Simulation summary

amorphous HfO2 with 6.7 OH per nm², reaction O-[C3H9Si]* + ZrCp(NMe2)3 → O-Zr(C5H5)(NMe2)2* + [C3H9Si]NMe2 (ZrCp(NMe2)3 = (cyclopentadienyl)tris(dimethylamido)zirconium) at a full inhibitor layer of (dimethylamino)trimethylsilane (bound by SiMe3(NMe2) + H* → SiC3H9* + C2H7N; 2.5 per nm²), 1.19 nm² cell | ωB97M-V//r²SCAN+rVV10 (remark: not checked against measurements; a spectator ligand has slipped on or left its metal; one patch of a glass that a learned potential made) | E(adsorbed products) − E(separated reactants): 0.67 eV